alpha-GeTe (+1.5% equibiaxial strain in (0001), other strain components zero) was studied in PBEsol, where its theoretical energy band gap equals 0.52 eV. When unstrained GeTe (R3m) is measured, the optical gap is 0.8 eV (crystalline, approximate absorption edge, probably Burstein-shifted above the true gap).